{"compound": "SiO2(101) (α-cristobalite, 4.9 single silanols/nm²)", "system": "band of the O-H stretch of OH bonded to Si (one mode per cell) at the reacting site after the step O-H* + SiMe3(OEt) → O-SiMe2(OEt)* + CH4, 1.6 nm² surface cell", "method": "PBEsol", "remark": "not checked against measurements; the product may have lower forms; rough, from few k-points", "absolute IR intensity A per cell (E ∥ surface, both directions summed) [km/mol]": 410}